an adlayer of atomic P on Al-terminated NiAl(100), 1.0 nm² cell by optB88-vdW//rev-vdW-DF2 (remark: not checked against measurements) → adlayer formation energy per adsorbate at 1.0/nm², with gaseous PH3 and H2 as reference states -2.00 eV, adlayer formation energy per adsorbate at 4.0/nm², with gaseous PH3 and H2 as reference states -1.70 eV, adlayer formation energy per adsorbate at 6.0/nm², with gaseous PH3 and H2 as reference states -1.35 eV, adlayer formation energy per adsorbate at 10.0/nm², with gaseous PH3 and H2 as reference states -0.93 eV, adlayer formation energy per adsorbate at 12.1/nm², with gaseous PH3 and H2 as reference states -0.80 eV, adlayer formation energy per adsorbate at 13.1/nm², with gaseous PH3 and H2 as reference states -0.70 eV
Si(100)-(2×1), with one H on each dimer atom, C atom (in C4H10O2Sb; bonded to 3 H and C; one of 2 alike) of the adsorbed product of the step Si-H* + Sb(OEt)3 → Si-Sb(OEt)2* + EtOH, coverage 0.85 per nm² by HSE06 ΔSCF on r2SCAN+rVV10 geometries (remark: its lab check passed, but had no case like this; the product may have lower forms; less sure, as electrons probably drifted into a level that the hole pulls down) → EB(C 1s) (adsorbate-free surface E_vac = 0, calibrated to one experimental line) 289.39 eV
H/Ge(111) (1 ML, one H on each top Ge), N atom (in C6H18HfN3; bonded to 2 C and Hf; one of 3 alike) of the adsorbed product of the step Ge-H* + Hf(NMe2)4 → Ge-Hf(NMe2)3* + HNMe2, θ = 0.80 nm⁻² by HSE06 ΔSCF on r2SCAN+rVV10 geometries (remark: its lab check passed, but had no case like this; the product may have lower forms) → EB(N 1s) (adsorbate-free surface E_vac = 0, calibrated to one experimental line) 403.03 eV
wurtzite GaN co-doped with Mg (16.7% of cation sites) and Si (16.7% of cation sites), (0001)-oriented film at -2% biaxial strain, single Ga32Mg8Si8N48 special quasirandom structure, lowest unconstrained polarization-switching path found for 48 formula units by HSE06 on r2SCAN+rVV10 geometries → calculated VBM–CBM gap (at the transition state) 3.18 eV
surface step Mo(CO)6* → Mo(CO)5* + CO* on Si-terminated tetragonal MoSi2(112) with a preadsorbed I coverage of 4.8 nm⁻², cell cross-section 1.65 nm^2 by RPBE//rev-vdW-DF2 → apparent activation energy relative to the gas-phase reactant 2.21 eV
c-boron nitride, (O(N)–C(B)) defect complex, charge -1, spin 1/2, about Cs symmetry, nucleus: B with 4 N at 1.55 to 1.61 Å, 2.6 Å from the atom with the most spin, mean of 2 alike by r2SCAN on HSE06 geometries → CQ(¹¹B) 0.44 MHz, site spin magnetisation (Voronoi-cell integration) 0.018 electrons
hexagonal gallium nitride, (N(i)–As(N)) defect complex, total spin moment of 1 μB in the 0 charge state and 0 μB in the -1 charge state by HSE (remark: the pair isn't bound at some charges; such values missed their lab check) → relaxation energy in charge state 0, from the equilibrium geometry of charge state -1 0.58 eV, Huang–Rhys factor on the q = 0 potential energy surface, starting from the q = -1 structure 19, effective phonon energy ħΩ in charge state 0, along the 0/-1 configuration coordinate 26 meV, relaxation energy in charge state -1, from the equilibrium geometry of charge state 0 0.52 eV, Huang–Rhys factor on the q = -1 potential energy surface, starting from the q = 0 structure 17, effective phonon energy ħΩ in charge state -1, along the 0/-1 configuration coordinate 25 meV
shorted Hf0.5Zr0.5O2-based FeCAP (Pca21 phase, (001) orientation) with CoSi2(001) electrodes terminated by silicon, 8 cation planes thick, ordered alloy, fluorite-type CoSi2 strained to fit the film, abrupt single-domain model, polarization counted from cubic fluorite, with 1/2 O removed and 1/2 N added for each outermost cation at its top interface, polarized away from the top interface by PBEsol with a finer k-mesh on r2SCAN+rVV10 geometries (remark: not checked against measurements; the electrode is strained by up to 5.1%; includes any change in the interface's reconstruction) → energy change from the stoichiometric interface (relative to O2 and N2 at 0 K, uncorrected) 2.96 eV per O replaced
adsorbate-free β-Ga2O3(010), surface Ga atom (bonded to 3 O, and to F of the adsorbate; 0.3 Å below the adsorbate-free surface's top heavy atom; one of 2 alike) beside reacted SiF4 (split into F3Si (on Ga and O) and F (on Ga)), θ = 0.73 nm⁻² by r2SCAN on r2SCAN+rVV10 geometries (remark: the surface is metastable, as it has a lower form; other products may be lower) → ground-state partial charge on Ga from Bader analysis 1.87 e, Bader charge on core-ionised Ga, counting the hole's positive charge 2.25 e, max–min spread in initial-state Ga 2p3/2 chemical shifts among like atoms 0.13 eV
an extra H atom in amorphous Ru37Ta37N26, mean over cells by r²SCAN (remark: not checked against measurements; a learned potential made the glass) → ZPVE correction to the minimum-site solution energy, H2 gas reference 0.08 eV, zero-point vibrational energy correction to the activation energy of permeation, with respect to H2 gas 0.08 eV, ZPE correction to ED 0.01 eV
zirconium silicate (space group I41/amd), (La(Zr)–F(O)) defect complex, charge +1, spin 1/2, about C1 symmetry, nucleus: Si with 4 O at 1.61 to 1.66 Å, 2.87 Å from the atom with the most spin by HSE (remark: the defect's images may have set the spin's place; the isotropic part lacks core polarization) → smallest-magnitude principal value of the ²⁹Si hyperfine tensor 12.0 MHz, ²⁹Si A-tensor principal component of second-largest magnitude 13.5 MHz, largest-magnitude principal value of the ²⁹Si hyperfine tensor 13.9 MHz
CH3CH2O adsorbed on Ir(111) precovered with 3.1 acac per nm², 1.61 nm² cell, acac: acetylacetonate by r2SCAN+rVV10//rev-vdW-DF2 (remark: the same calculation in rev-vdW-DF2 missed its lab check on clean surfaces; the layer has a lower arrangement that the search missed; the search may have missed a lower arrangement of the layer) → ΔEf (vs. CH4(g), H2O(g), H2(g)) 2.04 eV
4H-SiC (space group P63mc), Sc on Si's site, 4H polytype, charge 0, spin 1/2, on the quasi-cubic site of Si, about Cs symmetry by PBEsol on HSE06 geometries → net spin magnetization summed over all C sites 0.84 electrons, net spin magnetization summed over all Sc sites 0.10 electrons, net spin magnetization summed over all Si sites 0.06 electrons
calcium fluoride (space group Fm-3m), point defect Sn(i), in the energetically most favorable arrangement on its migration route by r²SCAN (remark: depends on the cell's size; a rival form or path lies close; not checked against measurements) → defect relaxation volume in charge state +2 at EF = E_VBM 30.0 Å3, V_rel (q = +2, EF = CBM) 51.5 Å3
monoclinic ZrO2 (space group P21/c), C on O's site, threefold O site, charge -2 by r2SCAN + T-matrix (remark: not checked against measurements; the defect's scattering is probably a little low; a charged defect's resonance can depend on the cell's size; the host's anharmonic force constants fit less well than usual) → minimum resonant phonon-scattering frequency, sharp or broad, from the phase shifts δ(ω) 8.8 THz
AlN (hexagonal, P63mc) with 2.78% P occupancy on the N site (1.3×10²¹ cm⁻³), neutral dopants arranged periodically, fixed undoped r2SCAN cell, without spin-orbit interaction by r²SCAN (remark: not checked against measurements) → number of delocalized host-band carriers per dopant atom 0.00
bixbyite In2O3 (space group Ia-3), Rh on In's site, on the In site with 6 O neighbours at a mean 2.18 Å, net spin 2 μB at charge +2 and 1 μB at charge +1 by HSE (remark: the carrier changes its orbital on the way; the host also self-traps holes; such barriers missed their lab check, and real ones can be far lower) → Marcus barrier for valence-band hole capture by the +1 charge state 0.03 eV
gas-phase reaction SiHClI2 + HCl → SiCl2I2 + H2 by transition-state theory with Eckart tunneling on PW6B95-D3(BJ)//ωB97X-D3(BJ) (remark: the same calculation in ωB97M-V missed its lab check on rates) → log₁₀ of the second-order rate constant (cm³ molecule⁻¹ s⁻¹) in the infinite-pressure limit at 100 °C -36.5, log₁₀ of the second-order rate constant (cm³ molecule⁻¹ s⁻¹) in the infinite-pressure limit at 200 °C -31.7, log₁₀ of the second-order rate constant (cm³ molecule⁻¹ s⁻¹) in the infinite-pressure limit at 300 °C -28.5, log₁₀ of the second-order rate constant (cm³ molecule⁻¹ s⁻¹) in the infinite-pressure limit at 400 °C -26.2
aqueous conversion of [MoO(SO4)(OH)(H2O)3] (distorted octahedral, doublet, ligand bound by 1 sulfuryl O) to [MoO(SO4)(OH)(H2O)2] (octahedral, doublet, ligand bound by 2 sulfuryl O), balanced by liquid water; ligand, in any protonation state: sulfate by PBE0-D3(BJ)/SMD//B3LYP-D4 with no outer waters (remark: not checked against measurements) → standard Gibbs energy difference (products − reactants) at 25 °C 7.1 kJ mol⁻¹
sinoite (disilicon dinitride oxide), (V(O)–Al(Si)) defect complex, most stable geometry for each charge state by r²SCAN (remark: not checked against measurements) → defect relaxation volume in charge state -1 at EF = E_VBM 2.4 Å3, V_rel (q = -1, EF = CBM) -8.3 Å3, dΔE_f/dε for (001) in-plane biaxial strain (positive in tension), q = -1, εF = 0 at the VBM 28 meV/%, formation energy strain slope, uniaxial tension ∥ [100], q = -1, EF − E_VBM = 0 59 meV/%
Si_S point defect in suspended monolayer 1T-ZrS2 by rev-vdW-DF2 (remark: one charge is never the lowest in HSE06 (negative U); such values missed their lab check) → charge-state transition level (−/2−) referenced to the VBM 1.29 eV, charge-state transition level (−/2−) under the CBM -0.16 eV, position of the -1/-2 defect transition level relative to E_vac -5.30 eV
amorphous In-Zn mixed oxide with a molar In-to-Zn ratio of 1:2, In atom (bonded to 6 O; 3.93 Å from the defect) at an O vacancy (charge +2; the missing O was bonded to 4 Zn; nearest metals Zn at 2.0 Å, Zn at 2.4 Å, Zn at 2.8 Å, Zn at 2.8 Å and Zn at 3.1 Å) by LAK on r2SCAN geometries (remark: such values missed their lab check, which had only other elements; a learned potential made the glass; includes a lasting rearrangement of the glass) → QCC C_Q for In-115 -103 MHz
Sb_Ni defect 0.1 Å beneath the Ni/Si-terminated (010) surface of NiSi, lattice parameters b < a < c, Sb moves off the lattice site on relaxation by RPBE on rescaled rev-vdW-DF2 geometries (remark: the same calculation in rev-vdW-DF2 missed its lab check on pure metals) → formation energy of substitutional Sb on the Ni site relative to SbH3(g) − 3/2 H2(g) and ferromagnetic Ni(s) -0.73 eV, energy change on moving the impurity to this site from an equivalent site 5.0 Å below the surface -4.11 eV
the gas-phase abstraction Cu(acac)2 + Cl → Cu(CH3C(O)CHC(CH2)O)(acac) + HCl, acac: acetylacetonate by PW6B95-D3(BJ)//ωB97X-D3(BJ) (remark: the same calculation in ωB97M-V missed its lab check on activation energies) → ΔH‡ (298 K, triplet path, vs. separated reactants) -26.7 kJ mol⁻¹
amorphous In-Ga mixed oxide with a molar In-to-Ga ratio of 3:1, In atom (bonded to 5 O; to 6 O without the defect; 2.51 Å from the defect) at an O vacancy holding two H (charge +2; as one H on metal and a hydroxyl; the missing O was bonded to 4 In; nearest metals In at 2.2 Å, In at 2.2 Å, In at 2.2 Å, In at 2.7 Å and In at 3.8 Å) by r²SCAN (remark: such values missed their lab check, which had only other elements; a learned potential made the glass) → QCC C_Q for In-115 302 MHz, asymmetry parameter η of the electric field gradient tensor 0.33
the reaction SiH(CH3)3* → Si(CH3)3* + H* on Ru(0001) precovered with 3.1 Me-amd per nm², 1.59 nm² cell, Me-amd: N,N'-dimethylacetamidinate by RPBE//rev-vdW-DF2 (remark: the barrier may be too high, as the path starts above the reactants' lowest state; the clean surface's cell may differ in width; the clean surface's value is doubtful) → transition-state energy relative to that on the clean surface, both referenced to the gas phase 2.79 eV
θ-Al2O3 (space group C2/m), Hf on Al's site next to Mg on Al's site, in its lowest form at each charge by DD-r2SCAN (remark: the supercell may bias an open shell's anisotropy; not checked against measurements) → lowest eigenvalue of the elastic dipole tensor in charge state -1, with the Fermi level at the VBM (positive for lattice expansion) 16.7 eV, second-largest principal value of the elastic dipole tensor Pij at q = -1 with the Fermi level at the valence band edge (positive sign for expansion) 22.3 eV, largest principal value of the elastic dipole tensor in charge state -1 with the Fermi level at the VBM (positive for lattice expansion) 29.3 eV
the product complex of the gas-phase ligand exchange Hf(CH3O)4 + AlCl3 → Hf(CH3O)3Cl + Al(CH3O)Cl2, singlet by PW6B95-D3(BJ)//ωB97X-D3(BJ) (remark: not checked against measurements) → enthalpy relative to the separated reactants at 298 K -251.1 kJ mol⁻¹
bare (101)-oriented anatase TiO2 substrate, ordered monolayer of the carboxylic acid C7HF5O2 (R-COOH → RCOO* + H*, R = pentafluorophenyl, H* on a surface anion), coverage 3.45 molecules nm⁻², 2 per surface cell by rev-vdW-DF2 (remark: not checked against measurements) → average reaction energy per adsorbate (uncoated surface and gas as reference, negative = favourable) -1.71 eV, area-normalised energy of reaction between the uncoated substrate and the vapour (negative when exothermic) -5.9 eV/nm²
clean Si-Co-Si trilayer-terminated CoSi2(111), C atom (bonded to 3 H and C) of intact adsorbed HNEtMe, θ = 0.91 nm⁻² by r2SCAN on r2SCAN+rVV10 geometries (remark: the hole is probably overscreened in this small cell) → Bader charge on core-ionised C, counting the hole's positive charge -1.11 e, adsorbate Bader electron gain in the core-hole state (overstates charge transfer) 0.30
hydroxylated α-cristobalite SiO2(101) (single silanols, 4.9 OH/nm²), band of the antisymmetric In-C stretch of CH3 bonded to In (one mode per cell) at the reacting site after the step Hf-O-H* + InMe3 → Hf-O-InMe2* + CH4 (earlier: HfCl4 binds at O-H and loses Cl as HCl, then H2O replaces the grafted group's Cl with OH, releasing HCl (three times)), supercell cross-section 1.6 nm² by rev-vdW-DF2 (remark: the product may have lower forms) → average interatomic distance in the bonds that stretch 2.150 Å
titanium disilicide (space group Fddd), point defect Sb(i) by r²SCAN (remark: not checked against measurements; it pushes an atom of Si off its site) → solution energy of Sb relative to bulk Sb 3.27 eV